Sn$_2$Ru [P4/mmm, tetragonal] / SCAN (remark: doubtful: it includes the strain energy of another functional's geometry) / formation energy from the elements -0.1 eV/atom